Calculated properties

Sn₂Cu₅Mn [Amm2] | r2SCAN | bulk modulus B: 112 GPa
Sc2In4O9 [P-3c1] | r2SCAN | bulk modulus B: 181 GPa